clean NiSi(010) (Pnma setting, b the shortest axis), surface Ni atom (bonded to 4 Si, and to N of the adsorbate; 0.3 Å above the adsorbate-free surface's top heavy atom) beside intact adsorbed N2, coverage 0.89 per nm² | r²SCAN ΔSCF on r²SCAN+rVV10 geometries (remark: its lab check passed, but had no case like this; the thin slab distorts; the surface is metastable, as it has a lower form; its calibration, in a metal, may not carry over) | Ni 2p3/2 binding energy (referenced to the Fermi level, calibrated to one measured line): 853.21 eV
bare NiAl(110), surface Ni atom (bonded to H, 6 Al and 4 Ni, and to Si of the adsorbate; level with the adsorbate-free surface's top heavy atom; one of 2 alike) beside intact adsorbed SiH4, coverage 1.08 per nm² | RPBE ΔSCF on r²SCAN+rVV10 geometries (remark: its lab check passed, but had no case like this; partly dissociated, with a bond stretched by over 18%) | Ni 2p3/2 binding energy (referenced to the Fermi level, calibrated to one measured line): 853.35 eV | EB(Ni 2p3/2) − EB(substrate Ni 2p3/2): 0.47 eV